DFT results

- Rb₂TeAt₆(101) slab [I4/m], 20.2 Å thick film: PET-MAD-S 1.6+D3(BJ) (machine-learned potential) γ_surf 0.1 J/m²
- GaHf₆P₂(101̄0) slab [P6̄2m], 12.3 Å thick film: SevenNet-0 (machine-learned potential) γ_surf 1.6 J/m²
- Ga₄Ag₅(110) slab [I4/mmm], 21.0 Å thick film: DFT (PBEsol) (remark: doubtful: the cells may differ in a second way, such as a distortion that only some of them made, so their differences needn't come from the stated change) γ_surf 0.6 J/m²
- ScSe₂(001) slab [C2/m], 15.7 Å thick film: DFT (r2SCAN) γ_surf 0.4 J/m²
- CuAg₂(101) slab [P4/nmm], 8.2 Å thick film: hybrid DFT (HSE06) (remark: doubtful: it includes the strain energy of another functional's geometry) γ_surf 1.0 J/m²
- Al₂ZnSc₂(100) slab [P4/mbm], 13.1 Å thick film: SG4 (remark: doubtful: it includes the strain energy of another functional's geometry) γ_surf 1.7 J/m²
- Ni₂PtZr₂(100) slab [P4/mbm], 10.3 Å thick film: DFT (PBEsol) γ_surf 2.3 J/m²
- NbRb₂O₃F(100) slab [I4mm], 4.0 Å thick film: hybrid DFT (HSE06) γ_surf 0.4 J/m²
- RhLaGe₂(001) slab [Cmcm], 6.5 Å thick film: DFT (PBEsol) γ_surf 1.2 J/m²
- Ti4CN3 [P2/c], (010) surface, 12.0 Å film: r²SCAN+D3(BJ) (remark: doubtful: it includes the strain energy of another functional's geometry) γ_surf 3.5 J/m²
- CoFe₆(101) slab [I4/mmm], 8.3 Å thick film: DFT (r2SCAN) γ_surf 2.6 J/m²
- RhNbBaAs₂(100) slab [I4̄m2], 6.1 Å thick film: r²SCAN+SOC (remark: doubtful: it includes the strain energy of another functional's geometry) γ_surf 1.3 J/m²
- ZnMg₂O₃(110) slab [Cmc2₁], 9.8 Å thick film: hybrid DFT (HSE06) γ_surf 1.3 J/m²
- GeS₂(010) slab [Fdd2], 15.0 Å thick film: DFT (r2SCAN) γ_surf 0.3 J/m²
- ZrAuAl2 [Cmcm], (100) surface, 10.2 Å film: DFT (LDA) (remark: doubtful: it includes the strain energy of another functional's geometry) γ_surf 1.9 J/m²
- NbW₂TiO₈(100) slab [Cmm2], 10.1 Å thick film: r²SCAN+SOC (remark: doubtful: it includes the strain energy of another functional's geometry) γ_surf 1.2 J/m²
- CaLa2As2 [P4/mbm], (100) surface, 12.0 Å film: r²SCAN+D3(BJ) γ_surf 1.5 J/m²
- TlSrO₂Br(010) slab [P2₁/m], 6.5 Å thick film: MACE-MPA-0 (machine-learned potential) γ_surf 0.4 J/m²
- Cu₂Pd₂Ba₃(010) slab [C2/m], 10.9 Å thick film: DFT (PBEsol) γ_surf 0.7 J/m²
- Ag₂LaSi₂(100) slab [I4/mmm], 8.5 Å thick film: PET-OMat-S (machine-learned potential) γ_surf 1.2 J/m²
- GaMnNi₂(100) slab [I4/mmm], 5.6 Å thick film: DFT (LDA) (remark: doubtful: it includes the strain energy of another functional's geometry) γ_surf 2.3 J/m²
- AuPb₂I₇(100) slab [P1̄], 17.3 Å thick film: DFT (r2SCAN) γ_surf 0.1 J/m²
- In3Ga2Sn2 [C2/m], (100) surface, 15.3 Å film: r²SCAN+SOC γ_surf 0.4 J/m²
- Sc₄SbTe₃(100) slab [I4/mmm], 5.8 Å thick film: HISS (remark: doubtful: it includes the strain energy of another functional's geometry) γ_surf 0.3 J/m²